Computed values

rhombohedral CsHSe in R3m, #160 by LDA (remark: doubtful: it relaxed to a cell whose proportions differ from the given one's by over 8%) => hole conductivity effective mass (directional harmonic mean) 0.657 m₀, elastic stiffness coefficient c11 31.12 GPa, elastic stiffness coefficient c12 15.80 GPa, elastic stiffness coefficient c13 11.92 GPa, elastic stiffness coefficient c33 10.18 GPa
hexagonal Co₃Si in P6₃/mmc, #194 by r2SCAN+SOC => electronic DOS in a window of about ±0.4 eV centered on the Fermi energy 1.064 states/eV per atom
hexagonal vanadium digermanide (VGe₂) in P6₂22, #180 by BEEF-vdW => electronic DOS in a window of about ±0.2 eV centered on the Fermi energy 0.642 states/eV per atom
orthorhombic TaNbNi(100) in Fddd, #70, 6.3-Å-thick slab by SG4 => E_vac − E_F 4.26 eV
tetragonal Ba₄AsP(101) in P4/mmm, #123, 8.8-Å-thick slab by r²SCAN => ionization potential (IP) 1.86 eV
hexagonal Ti₄SbN₂S in P6̄m2, #187 by PET-MAD-S 1.6 (machine-learned potential) (remark: without LO-TO splitting) => highest optical phonon frequency at Γ 521 cm-1
hexagonal barium oxide (BaO) in P6₃/mmc, #194, (101̄0) slab, 11.7-Å-thick slab by HSE06 => ⟨d_NN⟩ 2.554 angstrom, geometric slab thickness excluding atomic radii 9.165 angstrom, minimum atomic pair distance r_min 2.525 angstrom
monoclinic Ba₃LaO₄(010) in C2/m, #12, 7.5-Å-thick slab by vdW-DF-cx => electronic DOS in a window of about ±0.2 eV centered on the Fermi energy 0.424 states/eV per atom
Au3Ag4In5 in Cm, Cd substituting for In (next to 4 Ag, 2 Au and 3 In), 1 in 15 by vdW-DF2 (remark: doubtful: it includes the strain energy of another functional's geometry) => substitution energy -0.18 eV
tetragonal SrRhSn in P4/nmm, #129, neutral Bᵢ center, 24-atom simulation cell, with respect to the elemental phases by MACE-MPA-0 (machine-learned potential) => E_f 0.47 eV
triclinic W₂TiMoTe₈ in P1, #1, neutral V_{Te} center (site 3 of 4), calculated in a cell of 24 atoms by rVV10 => electronic DOS in a window of about ±0.4 eV centered on the Fermi energy 0.585 states/eV per atom
tetragonal Ba₄Sr₂AlGaO₂ in I4/mmm, #139 by PBEsol => heat of formation -1.18 eV per atom
Na3ScF6 in P21/c, (001) surface, 8.1 Å film by r2SCAN+D3(BJ) => electron affinity (EA) 0.69 eV
MgPbF6 in R-3 by vdW-DF3-opt2 => theoretical min. direct gap 3.333 eV
rhombohedral Sc₃InO₆ in R3̄, #148, Pb_{Sc} center (site 1 of 2), 1 out of 12 by HSE06 => theoretical maximum bandgap in the neighbourhood of the Fermi energy 2.447 eV, theoretical energy separation between the highest filled and lowest empty states 0.995 eV, total spin magnetic moment of the cell 1 μ_B, maximum local spin moment 0.300 μ_B
monoclinic W₂Mo₃S₁₀ in Cm, #8 by r2SCAN+rVV10 (remark: doubtful) => average electron effective mass 0.66 m₀